Simulation summary

DFT-HSE06 predicts that the (100) facet of tetragonal NaBeP in #129 (film thickness 7.5 Å) has a theoretical VBM–CBM gap of 1.8 eV. DFT-r2SCAN predicts that the (110) facet of orthorhombic Cu<sub>3</sub>BiSe<sub>4</sub> in #31 (film thickness 10.4 Å) has a WF of 5.0 eV. HSE06@PBE predicts that orthorhombic MgHf<sub>2</sub>O<sub>5</sub> in #63 has a theoretical VBM–CBM gap of 6.5 eV. DD-r2SCANH predicts that trigonal Cd<sub>6</sub>STe<sub>5</sub> in #156 has a theoretical maximum gap around the Fermi energy of 1.528 eV and a theoretical occupied-unoccupied gap of 1.528 eV. PBEsol+DMFT gives rhombohedral Co<sub>2</sub>Sb<sub>3</sub> in #167 a largest paramagnetic-state d-shell local moment at long times of 0.133 μ_B, a largest instantaneous d-shell magnetic moment of 1.349 μ_B and a mass enhancement factor of 1.272. DFT-HSE06 gives the (010) facet of orthorhombic BiGaO<sub>3</sub> in #26 (film thickness 11.8 Å) an electron affinity of 3.5 eV. HSEsol predicts that a neutral Co vacancy in HfCoNi4 in F-43m (24-atom cell) has a N(E) within ~0.4 eV of E<sub>F</sub> of 0.376 states/eV per atom, a spin polarisation near the Fermi level of -27.94 %, a total magnetic moment per cell of 10.2 μ_B and a maximum atom-resolved spin moment of 1.907 μ_B. DFT-HSE06 predicts that the (010) facet of monoclinic Ca<sub>3</sub>Ni<sub>2</sub>Ga<sub>3</sub> in #12 (film thickness 6.1 Å) (remark: doubtful: it includes the strain energy of another functional's geometry) has a surface formation energy of 1.2 J m⁻².